Computed values

silicon (Si), complex of N at a substitutional site and Bi at a substitutional site, charge 0, atom: Bi with 3 Si at 2.63 Å and 1 N at 2.97 Å, part of the defect / PBEsol ΔSCF on r2SCAN geometries (remark: such values missed their lab check, which had only other elements; one k-point can split like atoms by about 0.3 eV; the frozen core may make Bi's shifts too large) / core-level Bi 4f binding-energy shift (relative to Bi on Si's site at charge +1): -0.91 eV
gaseous InMe(nPr)⁺, singlet, cation of: methyl(propyl)indium / ωB97X-D3(BJ) / zero-point energy: 3.539 eV
L10 TiAl(111) with 8.1 O atoms per nm², deposited at random and annealed, mean value from 2 model surfaces, 111 Å² per periodic surface cell / LAK + Boltzmann transport (remark: the same calculation in r2SCAN missed its lab check on pure metals) / diffuseness 1 - p of electron scattering (share of drift momentum lost, 0 if specular): 0.835 / added resistivity times thickness per surface of a thick film (averaged over current directions): 15.21 μΩ cm nm / added resistivity times thickness per surface of a thick film (current along [1-10]): 11.58 μΩ cm nm / added resistivity times thickness per surface of a thick film (current along [11-2]): 18.82 μΩ cm nm
monoclinic GaAl7N8 in Cm, monoclinic, Na substitutional on Ga, ordered alloy / DD-RSH-CAM / emission width at 300 K (electron capture at charge -1): 0.60 eV
[YF4(H2O)3]- in aqueous media, capped trigonal prismatic, singlet / B3LYP-D4/C-PCM with 12 explicit outer waters / mean bond length from Y to F: 2.216 Å / mean bond length from Y to water: 2.448 Å / number of hydrogen bonds donated to the outer waters: 6 / number of hydrogen bonds accepted from the outer waters: 10
bixbyite In2O3 in Ia-3, Be on In's site, on the In site with 6 O neighbours at a mean 2.19 Å, net spin 2 μB at charge +1 and 1 μB at charge 0 / HISS (remark: the same atoms are lower as another defect; this method missed its lab check) / transition level above valence band (+1/0): 1.38 eV / transition level below conduction band (+1/0): 2.17 eV
system of two uncharged Zn atoms in free space, lowest electronic state found, classical scattering by the repulsive part of the potential, Zn striking Zn at rest, by laboratory energy / scalar-relativistic r2SCAN (remark: not checked against measurements) / nuclear stopping cross section (at 200 eV): 362 eV Å² / nuclear stopping cross section (at 600 eV): 684 eV Å² / nuclear stopping cross section (at 2000 eV): 1220 eV Å² / nuclear stopping cross section (at 6000 eV): 1850 eV Å²
β-Si3N4(0001) surface with OH and NH densities of 6.0 and 6.0 nm⁻², respectively, HfCl4 adsorbed on a full inhibitor layer of (dimethylamino)trimethylsilane (bound by SiMe3(NMe2) + H* → SiC3H9* + C2H7N; 2.0 per nm²), 1.50 nm² supercell / HSE06-D3(BJ)//r2SCAN+rVV10 (remark: not checked against measurements; the slab has a lower form) / molecular adsorption energy (negative if bound): -0.45 eV
C2H4 adsorbed on the Mo/N-terminated (001) surface of β-Mo2N / detailed balance with unit sticking on optB88-vdW//rev-vdW-DF2 (remark: the same calculation in rev-vdW-DF2 missed its lab check on binding energies) / log10 of the desorption rate constant in s⁻¹ (200 °C): 1.3 / log10 of the desorption rate constant in s⁻¹ (300 °C): 4.0 / log10 of the desorption rate constant in s⁻¹ (400 °C): 5.8
gallium phosphide (GaP), O substitutional on P, charge +1, defect conc. 1E20 cm-3, w/o free-carrier scattering / r2SCAN + T-matrix and Boltzmann transport (remark: this method missed its lab check on dopants that give free carriers; the defect's scattering is probably a little low) / reduction of the lattice thermal conductivity at 300 K: 67 % / added thermal resistivity at 300 K: 20 m K/kW
reaction TiCp(NH)Cl2* → TiCpNCl2* + H* on N/Ti-terminated TiN(100) / rev-vdW-DF2 (remark: this method missed its lab check) / activation barrier from the adsorbed reactant: 1.06 eV
gaseous Fe(CO)4, name: tetracarbonyliron / ωB97M-V//ωB97X-D3(BJ) / Fe 3d share of the extra electron's orbital in the relaxed anion: 51 % / C 2p share of the extra electron's orbital in the relaxed anion: 26 % / O 2p share of the extra electron's orbital in the relaxed anion: 17 % / root-mean-square radius of the extra electron's orbital in the relaxed anion: 1.6 Å